First-principles data

Calculations on Ir in place of one Ti atom 0.6 Å below the Si/Ti-terminated C54-TiSi2(131) surface (axes a < b < c) with rev-vdW-DF2 yield a height of the iridium atom over the uppermost atoms of the pristine surface of -0.84 Å, an Ir displacement from the ideal lattice site of 0.23 Å, a nearest-neighbor Ir–Si distance of 2.47 Å, a net charge on iridium (Bader partitioning) of -1.36 e and a largest shift in a host atom's position of 0.13 Å.
With r2SCAN+rVV10, we obtain for a freestanding (001)-oriented monoclinic HfO2 (P21/c) thin film with a thickness of 6 cation layers (2×1 lateral cell (53 Å²), no adsorbates, 1 substitutional Ba at Hf sites and 1 V_O, dopants in the subsurface cation layer) (remark: not checked against measurements) a Ba solution energy with rock-salt BaO as the Ba source and monoclinic HfO2 as the sink of 0.874 eV per Ba and a Δ(E_vac,near − E_vac,far) on doping (faces near to and far from the dopants) of 0.05 eV.
Calculations on N on O's site near the interface of SiO2 on the polar faces of Al0.25Ga0.75N (1.2 Å into the amorphous SiO2 from interface 2, the N face, (000-1), of Al0.25Ga0.75N against SiO2, at a site bonded to 2 Si) with HISS (remark: one site in one model; a metastable level in HSE06; the same calculation in HSE06 missed its lab check) yield a 0/-1 trap level above the Al0.25Ga0.75N valence band edge of 2.24 eV.
With rev-vdW-DF2, we obtain for the reaction Ni(dmap)2* → Ni(dmap)* + dmap* on Al/Ni-terminated NiAl(110) precovered with 21.9 Ni per nm² (1.64 nm² cell, dmap: 1-dimethylamino-2-propoxide) (remark: this method missed its lab check on clean surfaces' barriers; the program warned about an electronic state; the clean surface was searched harder than the layer; DFT didn't follow the whole path; it binds differently on the clean surface; the clean surface's value is doubtful) an E_TS(covered) − E_TS(clean), both relative to the gas phase of -1.16 eV.
Calculations on an O atom (in C4H13N2OSn; bonded to H and Sn; donating an H bond to O) of the adsorbed product of the step O-Sn(NMe2)3* + H2O → O-Sn(NMe2)2(OH)* + HNMe2 (earlier: Sn(NMe2)4 binds at O-H and loses NMe2 as HNMe2) on amorphous InGaZnO4 with 6.9 OH groups/nm² (coverage 0.86 × 10¹⁴ cm⁻²) with PBEsol ΔSCF on r2SCAN+rVV10 geometries (remark: its lab check passed, but had no case like this; one small patch, and a learned potential made the glass; the surface is metastable, as it has a lower form; the product may have lower forms) yield an O 1s core ionization energy (relative to the vacuum level of the surface with no adsorbate, calibrated using one experimental peak) of 535.35 eV and an O 1s BE shift from the substrate signal of 0.71 eV.
With r2SCAN + harmonic transition-state theory, we obtain for interstitial nitrogen (N_i) diffusion in NbC [Fm-3m] (remark: not checked against measurements; the barrier differs much at the rougher settings that chose the path; most of the impurity would be trapped at vacancies, so a measured diffusivity would be lower) a log10 diffusivity (m²/s, T = 100 °C) of -21.3, a log10 diffusivity (m²/s, T = 400 °C) of -15.2, a log10 diffusivity (m²/s, T = 800 °C) of -12.4, a diffusion activation energy Q (from the slope of the Arrhenius plot at 400 °C) of 1.01 eV and a log10 of the diffusion pre-exponential factor D_0 (m²/s) at 400 °C of -7.6.
With HISS, we obtain for a silicon–fluorine defect pair (Si_C–F_i) in 4H-SiC (C_k site, net magnetic moment 0 μB when the charge is +3 and 1 μB when it is +2) (remark: one charge is never the lowest (negative U); such barriers missed their lab check, and real ones can be far lower) a classical hole-capture energy barrier from the crossing of the configuration-coordinate curves, initial charge +2 of 0.06 eV.
Calculations on an O atom (bonded to 3 In; 3.52 Å from the defect) at an O vacancy (charge +2; the missing O was bonded to 2 In and 1 Zn; nearest metals Zn at 2.3 Å, In at 2.3 Å, In at 2.5 Å, Zn at 3.0 Å and Zn at 3.1 Å) in amorphous In-Zn-O with In:Zn = 5:1 with HSE06 on r2SCAN geometries (remark: such values missed their lab check; a learned potential made the glass) yield a nuclear quadrupole coupling constant C_Q of ¹⁷O of 5.29 MHz.